1. InGaZnO4 in the amorphous state, O atom (bonded to 2 In, 1 Ga and 1 Zn at 2.00 to 2.29 Å), defect-free, melt-quenched sample 2: LAK on r²SCAN geometries (remark: such values missed their lab check; a learned potential made the glass) ¹⁷O quadrupole coupling C_Q (eQV_zz/h) 2.22 MHz
2. MFM capacitor at 0 V (ferroelectric: tetragonal P4mm PbTiO3 (001), both electrodes: Pt (001)), 17 cation planes thick, ending in TiO2, fcc Pt strained to fit the film, abrupt single-domain model, with Hf in place of all the outermost cations at its top interface, polarized toward the top interface, planes counted from the interface that the polarization points away from: r²SCAN+rVV10 (remark: not checked against measurements) out-of-plane polar cation–anion displacement in cation layer 7 0.38 Å, out-of-plane polar cation–anion displacement in cation layer 8 0.54 Å, out-of-plane polar cation–anion displacement in cation layer 9 0.38 Å, out-of-plane polar cation–anion displacement in cation layer 10 0.54 Å, out-of-plane polar cation–anion displacement in cation layer 11 0.38 Å, out-of-plane polar cation–anion displacement in cation layer 12 0.54 Å
3. AlN (aluminum nitride) (P6_3mc), Na_i at the (11-20) prismatic stacking fault (PSF), 1/2[1-101] translation, in the +1 charge state: DFT (r2SCAN) Bader charge of Na at the lowest-energy site in the fault 0.80 e, shortest interatomic distance from Na at its lowest-energy position in the fault 2.241 Å, Q_Bader(Na), far from the fault 0.76 e, nearest-neighbor distance of Na far from the fault 2.1 Å
4. Co_3 cluster on H-terminated Si0.5Ge0.5(100)-(2×1) (one H per dimer atom), lowest-energy isomer located, incl. any surface reaction: DFT (PBEsol) (remark: the same calculation in r2SCAN+rVV10 missed its lab check; an atom lies within the surface; it reacts with the surface, and a lower structure may well be missing; its magnetic state differs between methods) energy per metal atom referenced to the bulk phase of the metal 1.03 eV, average binding energy per atom of the supported cluster, free-atom reference (positive = bound) 4.79 eV
5. the reaction Ti(CH3)(Cp)* → Ti(Cp)* + CH3* on Si-terminated C49-TiSi2(021) (axes a < c < b): harmonic transition-state theory on RPBE//rev-vdW-DF2 lg(k_fwd/s⁻¹) at 200 °C 10.3, lg(k_fwd/s⁻¹) at 300 °C 10.7, lg(k_fwd/s⁻¹) at 400 °C 11.0, lg(k_rev/s⁻¹) at 300 °C, site-normalised, unit coverages -1.3
6. P42/nmc-phase Hf0.5Zr0.5O2 whose cation sites are 3.12% Ca and whose O sites are 1.56% vacant, the vacancies compensating the dopant, unstressed, disorder represented by a single Zr16Hf15CaO63 quasirandom cell: r²SCAN+rVV10 effective coordination number (ECN) of O 3.4, mean bond length at O sites 2.149 Å
7. amorphous In-Ga-Zn oxide (In:Ga:Zn = 1:4:1), O atom (neighbours Ga at 1.82 Å (which has 4 O), Ga at 1.93 Å (3 O), In at 2.18 Å (5 O); 3.2 Å from the defect) at an O vacancy (charge +1; the missing O was bonded to 1 In and 3 Ga; nearest metals Ga at 1.8 Å, Ga at 2.1 Å, Ga at 2.5 Å, In at 2.5 Å and Ga at 3.2 Å): HSE06 on r²SCAN geometries (remark: a learned potential made the glass; this form is never the stable one in HSE06) s-orbital spin population in the atom's PAW sphere 0.007 electrons, l = 1 projected spin population in the atom's PAW augmentation sphere 0.061 electrons
8. wurtzite AlN alloyed with La at 33.3% of the cation sites, (0001) growth plane, 0% biaxial strain, disorder represented by a single quasi-random Al32La16N48 supercell: r²SCAN+rVV10 effective coordination number (ECN) of Al 3.9, mean bond length at Al sites 1.930 Å, effective coordination number (ECN) of La 4.0, mean bond length at La sites 2.372 Å, effective coordination number (ECN) of N 3.0, mean bond length at N sites 1.955 Å
9. methylated amorphous SiO2 with 2.8 × 10¹⁴ Si-CH3/cm² and 1.4 × 10¹⁴ OH/cm² (SiOCH model), 1,3-dimethylimidazol-2-ylidene adsorbed, 1.45 nm² of surface per supercell: transition-state theory on r²SCAN+rVV10 (remark: not checked against measurements; one patch of a glass that a learned potential made; the slab may have a lower form) Arrhenius activation energy for molecular desorption (250 °C) 1.12 eV, log₁₀ of the Arrhenius prefactor for desorption of the intact molecule, in s⁻¹, at 250 °C 17.2, log10 of the rate coefficient for molecular desorption in s⁻¹ at 150 °C 3.9, log10 of the rate coefficient for molecular desorption in s⁻¹ at 250 °C 6.4, log10 of the rate coefficient for molecular desorption in s⁻¹ at 350 °C 8.1, log10 of the rate coefficient for molecular desorption in s⁻¹ at 450 °C 9.4
10. monolayer MoS2 with an adsorbed Cu_3 cluster, lowest-energy isomer identified, without surface reaction: DFT (PBEsol) (remark: the same calculation in r2SCAN+rVV10 missed its lab check) binding energy per atom relative to isolated adatoms (positive = bound) 0.47 eV, energy cost of splitting off one atom as an isolated adatom 0.84 eV, energy per metal atom referenced to the bulk phase of the metal 1.81 eV, average binding energy per atom of the supported cluster, free-atom reference (positive = bound) 2.26 eV
11. amorphous In-Ga-Zn oxide (In:Ga:Zn = 3:1:2), Ga atom (bonded to 5 O; 2.85 Å from the defect) at interstitial H (charge -1; as a hydroxyl; nearest metals Zn at 2.5 Å, Ga at 2.9 Å, In at 2.9 Å, Ga at 2.9 Å and In at 3.0 Å): DFT (r2SCAN) (remark: such values missed their lab check; a learned potential made the glass; it may ionize in a larger cell; metals trap two of the electrons, and in HSE06 such forms are almost never as stable as charge +1) C_Q(⁷¹Ga) -26.6 MHz, EFG asymmetry parameter η 0.27
12. H-passivated Si(100)-(2×1), each dimer atom bonded to one H, reaction Si-H* + MoCl5 → Si-MoCl4* + HCl (ligand exchange on a hydrogen-ended surface), slab model with a 1.18 nm² lateral cell: transition-state theory on HSE06-D3(BJ)//r²SCAN+rVV10 (remark: not checked against measurements) log10 r (r in s⁻¹ per free site), from the gas phase at 1 Torr and 100 °C 4.5, log10 r (r in s⁻¹ per free site), from the gas phase at 1 Torr and 200 °C 3.6, log10 r (r in s⁻¹ per free site), from the gas phase at 1 Torr and 300 °C 3.0, log10 r (r in s⁻¹ per free site), from the gas phase at 1 Torr and 400 °C 2.7, log₁₀ of the first-order rate constant for reaction from the adsorbed state, in s⁻¹, at 100 °C 4.9, log₁₀ of the first-order rate constant for reaction from the adsorbed state, in s⁻¹, at 200 °C 6.6
13. polar orthorhombic (Pca21) ZrO2 with Ca on 3.12% of the cation sites and Mo on 3.12% of the cation sites, stress-free, one quasi-random Zr30CaMoO64 cell, uniform polarization reversal with the polar and spacer layers swapping roles: DFT (r2SCAN) (remark: the same calculation in r2SCAN+rVV10 missed its lab check; real films switch at far lower fields) Ec (intrinsic, max. path slope, forward) 7.3 MV/cm, Ec (intrinsic, max. path slope, backward) 7.0 MV/cm
14. LaNiBN (P4/nmm), r2SCAN-relaxed structure: r²SCAN + spin-orbit coupling Sharvin conductance per unit area through the (001) plane 0.453 ×10¹⁵ S/m², Sharvin conductance per unit area through the (100) plane 0.682 ×10¹⁵ S/m², Sharvin conductance per unit area through the (110) plane 0.694 ×10¹⁵ S/m², Sharvin conductance per unit area through the (101) plane 0.647 ×10¹⁵ S/m², Sharvin conductance per unit area through the (111) plane 0.667 ×10¹⁵ S/m²
15. reaction Bi(OH)3(g) + e⁻ → Bi(OH)2(g) + OH⁺(g) + 2e⁻: ωB97M-V//ωB97X-D3(BJ) (remark: not checked against measurements) thermochemical threshold at 0 K 16.33 eV
16. the reaction AlH2(N(CH3)3)* → AlH2* + N(CH3)3* on Al-terminated Al3Ta(110): optB88-vdW//rev-vdW-DF2 (remark: the same calculation in rev-vdW-DF2 missed its lab check) Ea from the adsorbed reactant 0.62 eV
17. atomic N adsorbed on Mo(110), with half a layer of O in threefold hollows (2×1), coverage 0.89 per nm²: vdW-DF2 minimum N-Mo distance between adsorbate N and surface Mo 1.99 Å
18. amorphous Si3N4 with 4.3 NH2 and 4.3 NH per nm², reaction PhCOOH → C7H5O2* + H* (by O-H scission, opening one of the surface's Si-N bonds; PhCOOH = benzoic acid), 1.16 nm² cell: ωB97M-V//r²SCAN+rVV10 (remark: not checked against measurements; its edge-sharing tetrahedra may be unusually reactive; one patch of a glass that a learned potential made; the slab has a lower form) adsorbed-product state energy with respect to the isolated reactants -1.42 eV
19. Ti(0001) with 0.8×10¹⁴ F/cm² on its terrace, etch step *TiF + *F → TiF2(g) (the Ti is an adatom, and takes F from the terrace), periodic surface cell, 1.19 nm² in area: r²SCAN+rVV10 (remark: r2SCAN+rVV10's magnetism here may be an artefact; the open-shell product is less sure) zero-point vibrational energy correction to the reaction energy, final state the separated products -0.06 eV
20. clean copper (111) surface, reaction MoCl3* → MoCl2* + Cl* (further dissociation; following MoCl5 → MoCl4* + Cl* and then MoCl4* → MoCl3* + Cl*; the grafted Mo is bonded to four Cu of the surface), slab model with a 0.88 nm² lateral cell: transition-state theory on RPBE//r²SCAN+rVV10 (remark: not checked against measurements) log₁₀ of the first-order rate constant for barrier crossing at 100 °C, in s⁻¹ 6.8, log₁₀ of the first-order rate constant for barrier crossing at 200 °C, in s⁻¹ 7.9, log₁₀ of the first-order rate constant for barrier crossing at 300 °C, in s⁻¹ 8.6, log₁₀ of the first-order rate constant for barrier crossing at 400 °C, in s⁻¹ 9.1
21. CH2CH + O → CH2C + OH reaction with all species adsorbed on Ru(0001): harmonic transition-state theory on RPBE//rev-vdW-DF2 base-10 logarithm of the per-site forward rate constant in s⁻¹ at 200 °C and unit coverages 0.6, base-10 logarithm of the per-site forward rate constant in s⁻¹ at 300 °C and unit coverages 2.8, base-10 logarithm of the per-site forward rate constant in s⁻¹ at 400 °C and unit coverages 4.4, lg(k_rev/s⁻¹) at 300 °C, site-normalised, unit coverages 4.1
22. gaseous HfCl2I, name: dichloroiodohafnium: binary-encounter-Bethe (BEB) theory on Hartree-Fock orbitals with an ωB97M-V threshold (remark: not checked against measurements; Hartree-Fock's electronic state may differ from DFT's) total electron ionization cross section at 8 eV 0.0205 Å², total electron ionization cross section at 10 eV 0.285 Å², total electron ionization cross section at 12 eV 0.912 Å², total electron ionization cross section at 15 eV 3.13 Å², total electron ionization cross section at 20 eV 7.15 Å², total electron ionization cross section at 30 eV 11.7 Å²
23. wurtzite-type Al0.67Sc0.33N(0001) capacitor with N-terminated TaN(111) electrodes at zero bias, 8 cation layers, cation-ordered alloy with the minority species in zigzag chains, rocksalt-structured TaN strained into lattice match with the film, sharp-interface monodomain model, layers indexed from the interface at the tail of P: r²SCAN+rVV10 (remark: not checked against measurements; the electrode is strained by up to 5.4%; an electrode reconstructed) out-of-plane polar cation–anion displacement in cation layer 1 0.44 Å, out-of-plane polar cation–anion displacement in cation layer 2 0.51 Å, out-of-plane polar cation–anion displacement in cation layer 3 0.51 Å, out-of-plane polar cation–anion displacement in cation layer 4 0.51 Å, out-of-plane polar cation–anion displacement in cation layer 5 0.51 Å, out-of-plane polar cation–anion displacement in cation layer 6 0.51 Å
24. short-circuited Ru(0001)/Hf0.5Zr0.5O2(111)/Ru(0001) capacitor with a polar Pca2_1 film, 6 cation planes thick, ordered alloy, hcp Ru strained to fit the film, abrupt single-domain model, polarization counted from cubic fluorite, with 1/2 O added and 1/2 H added for each outermost cation at its top interface, polarized away from the top interface: PBEsol with a finer k-mesh on r²SCAN+rVV10 geometries (remark: not checked against measurements; includes any change in the interface's reconstruction) energy change from the stoichiometric interface (relative to O2 and H2 at 0 K, uncorrected) -2.66 eV per OH added